Ga$_5$NP$_3$As (R3m) by MACE-MPA-0 (machine-learned potential) => Hill shear modulus 34.12 GPa, Hill-averaged Young's modulus 89.49 GPa, C$_{11}$ 121.0 GPa, C$_{12}$ 61.26 GPa, C$_{13}$ 47.66 GPa, C$_{33}$ 157.7 GPa
ordered BiSe$_{0.5}$S$_{0.5}$ (R3m) by DFT-PBEsol => enthalpy of formation -0.20 eV/atom